{"compound": "Ti2Zn4O", "space_group": "P-3m1", "method": "r²SCAN", "density [g/cm³]": 6.60, "energy above competing phases [meV/atom]": 103, "cohesive energy [eV/atom]": 3.41, "states at Fermi level [per eV per atom]": 0.59}
{"compound": "tetragonal Li₄SmMg₄Cd", "space_group": "P4/m", "method": "r²SCAN", "density [g/cm³]": 2.95, "states at Fermi level [per eV per atom]": 0.557}
{"compound": "orthorhombic CuCoSCl", "space_group": "I2₁2₁2₁", "method": "r²SCAN", "density [g/cm³]": 4.11, "energy above competing phases [meV/atom]": 79, "cohesive energy [eV/atom]": 3.75}
{"compound": "monoclinic CoSiF₈", "space_group": "C2/m", "method": "r2SCAN+U", "density [g/cm³]": 3.45, "energy above competing phases [meV/atom]": 60}
{"compound": "TlYSe2", "space_group": "R-3m", "experimental value": "TlYSe2 (monoclinic): density 6.34 g/cm³ (X-ray)", "method": "r²SCAN", "density [g/cm³]": 6.43, "energy above competing phases [meV/atom]": -48, "cohesive energy [eV/atom]": 4.43}
{"compound": "tetragonal CaSnF₄", "space_group": "P4/nmm", "method": "r2SCAN+rVV10", "density [g/cm³]": 4.52, "energy above competing phases [meV/atom]": 91, "cohesive energy [eV/atom]": 4.82}
{"compound": "tetragonal Ca₉Ag₅Si₄", "space_group": "P4/mmm", "method": "r²SCAN", "density [g/cm³]": 3.28, "cohesive energy [eV/atom]": 3.18, "states at Fermi level [per eV per atom]": 0.636}
{"compound": "tetragonal Sr₂Ca₃Mn₃O₁₂", "space_group": "I4mm", "method": "r²SCAN", "density [g/cm³]": 4.37, "energy above competing phases [meV/atom]": 144, "cohesive energy [eV/atom]": 5.17}
{"compound": "rhombohedral BaPdF₆", "space_group": "R3̄m", "method": "r²SCAN", "density [g/cm³]": 5.13, "energy above competing phases [meV/atom]": -194, "cohesive energy [eV/atom]": 4.04}
{"compound": "TlOs2O4(PO4)", "space_group": "I4/mmm", "method": "r²SCAN", "density [g/cm³]": 7.08, "energy above competing phases [meV/atom]": 11, "cohesive energy [eV/atom]": 5.15}
{"compound": "Ca2CoFeO5", "space_group": "Ima2", "method": "r2SCAN+U", "density [g/cm³]": 4.12, "energy above competing phases [meV/atom]": 27}
{"compound": "CuAu-I-type MnPt", "method": "r²SCAN", "density [g/cm³]": 14.13, "energy above competing phases [meV/atom]": -176, "cohesive energy [eV/atom]": 5.21, "states at Fermi level [per eV per atom]": 0.09}
{"compound": "BaMg3SiN4", "space_group": "P-1", "method": "r²SCAN", "density [g/cm³]": 4.05, "energy above competing phases [meV/atom]": 61, "cohesive energy [eV/atom]": 4.52}
{"compound": "tetragonal K₂CuNiF₆", "space_group": "I4/mmm", "method": "r²SCAN", "density [g/cm³]": 4.04, "energy above competing phases [meV/atom]": 14, "cohesive energy [eV/atom]": 4.05}
{"compound": "trigonal La₂PI₂", "space_group": "P3̄m1", "method": "r2SCAN+rVV10", "density [g/cm³]": 5.29, "energy above competing phases [meV/atom]": -53, "cohesive energy [eV/atom]": 4.81, "states at Fermi level [per eV per atom]": 0.35}
{"compound": "Fe3B", "space_group": "I-42m", "experimental value": "Fe3B (phase not stated): density 7.383 g/cm³ (X-ray)", "method": "GGA-PBE", "density [g/cm³]": 7.71, "energy above competing phases [meV/atom]": 23, "cohesive energy [eV/atom]": 5.46, "states at Fermi level [per eV per atom]": 0.64}
{"compound": "LuF2", "space_group": "Fm-3m", "method": "r²SCAN", "density [g/cm³]": 8.72, "energy above competing phases [meV/atom]": 525, "cohesive energy [eV/atom]": 5.41, "states at Fermi level [per eV per atom]": 0.14}
{"compound": "orthorhombic Y₂ThS₄", "space_group": "Cmmm", "method": "r²SCAN", "density [g/cm³]": 5.18, "energy above competing phases [meV/atom]": 106, "cohesive energy [eV/atom]": 5.94, "states at Fermi level [per eV per atom]": 0.40}
{"compound": "V4IrPtB4", "space_group": "Immm", "method": "r²SCAN", "density [g/cm³]": 10.28, "energy above competing phases [meV/atom]": 70, "cohesive energy [eV/atom]": 6.35, "states at Fermi level [per eV per atom]": 0.71}
{"compound": "V3WMn8Al2Si2", "space_group": "P4/mmm", "method": "r²SCAN", "density [g/cm³]": 6.75, "states at Fermi level [per eV per atom]": 0.33}
{"compound": "Cr7B10", "space_group": "Cmmm", "method": "r²SCAN", "density [g/cm³]": 5.78, "energy above competing phases [meV/atom]": 20, "cohesive energy [eV/atom]": 5.44, "states at Fermi level [per eV per atom]": 0.48}
{"compound": "K2Pd3S4", "space_group": "Fddd", "method": "r2SCAN+rVV10", "density [g/cm³]": 4.27, "energy above competing phases [meV/atom]": -14, "cohesive energy [eV/atom]": 3.88}
{"compound": "monoclinic CsBiS₂", "space_group": "C2/c", "method": "r2SCAN+rVV10", "density [g/cm³]": 4.64, "energy above competing phases [meV/atom]": 63, "cohesive energy [eV/atom]": 3.24}
{"compound": "tetragonal Co₂B", "space_group": "I4/mcm", "experimental value": "density 8100 kg/m³", "method": "GGA-PBE", "density [g/cm³]": 8.19, "energy above competing phases [meV/atom]": 21, "cohesive energy [eV/atom]": 5.67, "states at Fermi level [per eV per atom]": 0.97}